DFT results

Calculations on a tantalum atom occupying a zirconium lattice site (site 2 of 2) in tetragonal ordered Hf0.25Zr0.75O2 (space group I-42m) (1/12 substitution) with WC (remark: doubtful: it includes the strain energy of another functional's geometry) yield a substitution energy of 3.35 eV.

Calculations on TaNbVWTe8 (space group Cm) with PET-OMat-S (machine-learned potential) (remark: doubtful: it includes the strain energy of another functional's geometry) yield an energy of formation of -0.30 eV/atom.

With HSE12s, we obtain for a (11-20) slab of trigonal ordered Sr0.5Ca0.5AuZn (space group P-3m1) (film thickness 4.5 Å) a work function of 3.07 eV.

With revTPSS, we obtain for TaFe4Au (space group F-43m) a density of states within about 0.4 eV of the Fermi level of 0.853 states/eV per atom, a spin polarisation near the Fermi level of -27.80 % and a largest spin moment on one atom of 1.919 μB.

With BLYP, we obtain for the (11-20) surface of K2PbSnAs2 (space group P3m1) (4.2 Å film) an electron affinity of 2.43 eV.

Calculations on a (100) slab of monoclinic Mg2V3O8 (space group C2/m) (film thickness 9.8 Å) with hybrid DFT (HSE06) (remark: doubtful: the cell isn't fully relaxed) yield a surface energy of 0.88 J/m2.

Calculations on a (110) slab of tetragonal TaMo8 (space group I4/mmm) (film thickness 13.3 Å) with DFT-PBEsol yield a work function of 4.62 eV.

Calculations on a scandium atom occupying a titanium lattice site in cubic TiNiCuZn (space group F-43m) (1/8 substitution) with DFT-PBEsol yield a lattice constant a of 5.871 Å, a mean distance from the doped site to its 8 nearest neighbours of 2.614 Å and a change in volume per atom of 1.141 %.

Calculations on a gallium atom occupying a silicon lattice site (9-fold site) in orthorhombic Zr5Si3 (space group Fmmm) (1/12 substitution) with r2SCAN+D3(BJ)-ATM+SOC yield a substitution energy of 0.94 eV.

With MACE-MPA-0 (machine-learned potential), we obtain for antiperovskite Na3TeH a longitudinal speed of sound in a polycrystal of 4.216 km/s, a transverse speed of sound in a polycrystal of 2.579 km/s and an elastic Debye temperature of 306.1 K.

Calculations on a (10-10) slab of rhombohedral CoPtF6 (space group R-3) (film thickness 7.2 Å) with DFT (r2SCAN) yield a work function of 7.71 eV.

With DFT (r2SCAN), we obtain for the (100) surface of Pb2SSe (space group Pmn21) (6.4 Å film) a mean distance to the nearest neighbour of 2.699 Å, a distance between the film's outermost nuclei of 4.217 Å and a shortest distance between two atoms of 2.506 Å.